Computed values

| formula | space group | case | method | result |
|---|---|---|---|---|
| Sn3Ge8Si | Pmm2 | In substituting for Sn (next to 2 Si and 2 Sn), 1 in 12 | HSE06 | substitution energy 0.13 eV |
| CrMn2Ni | Fm-3m | - | PET-OMat-S (machine-learned potential) | formation energy -0.02 eV/atom |